PET-OMat-S (machine-learned potential) predicts that the point defect Hg(Al) (site 3 of 3) in ordered Ga0.5Al1.5O3 (space group No. 146) (1 in 12) has a substitution energy of 9.7 eV.
rSCAN predicts that the point defect C(N) in w-AlN (1 in 18) (remark: doubtful: it includes the strain energy of another functional's geometry) has a substitution energy of 5.1 eV.
LAK gives the point defect Ag(Cu) in CuP2 (space group No. 14) (1 in 8) (remark: doubtful: it includes the strain energy of another functional's geometry) a substitution energy of 0.7 eV.
PBE+D3(BJ) gives the point defect Cl(O) (next to 2 Ge and 1 Si) in ordered Ge0.5Si0.5O2 (space group No. 65) (1 in 16) (remark: doubtful: it includes the strain energy of another functional's geometry) a substitution energy of 6.9 eV.
SevenNet-l3i5 (machine-learned potential) gives the point defect Ti(Hf) (site 4 of 5) in Hf5NbCN5 (space group No. 156) (1 in 15) a substitution energy of 0.3 eV.
SevenNet-0 (machine-learned potential) predicts that the point defect Zn(Cu) in AgCuAl6 (space group No. 123) (1 in 4) has a substitution energy of 0.1 eV.
PET-MAD-S 1.6+D3(BJ) (machine-learned potential) predicts that the point defect N(Se) (3-fold site) in laitakarite (Bi4Se3) (1 in 12) has a substitution energy of 2.3 eV.
SevenNet-l3i5 (machine-learned potential) gives the point defect Sn(Ga) in a sheet of GaS (1 in 18) a substitution energy of 0.5 eV.
LDA predicts that the point defect Si(As) (site 1 of 2) in ordered AlP0.2As0.4Sb0.4 (space group No. 1) (1 in 6) (remark: doubtful: it includes the strain energy of another functional's geometry) has a substitution energy of 1.8 eV.
PBE gives P substituting for Si in CrSi2 (space group P6422) (1 in 18) a substitution energy of 0.8 eV.
PBE predicts that the point defect Se(P) in KTiPBr2 (space group No. 187) (1 in 7) (remark: doubtful: it includes the strain energy of another functional's geometry) has a substitution energy of -1.4 eV.
PBEsol gives the point defect I(S) (next to 2 Cd and 4 Mg) in ordered Mg0.5Cd0.5S (space group No. 123) (1 in 16) a substitution energy of 1.3 eV.